Simulation summary

r2SCAN+rVV10 predicts that surface-hydroxylated m-ZrO₂(-111) having 4.5 bridging hydroxyls (OH) per nm² and then taking up 6.0 HCl/nm² (1.33 nm² surface cell) (remark: a rebuilt layer, which a real surface needn't reach; from a provisional projection) has a bond-averaged Cl-Zr ICOHP for added Cl atoms with Zr coordination number 1 of -3.77 eV and a mean ICOBI per Cl–Zr bond, added Cl with 1 Zr neighbours of 0.64.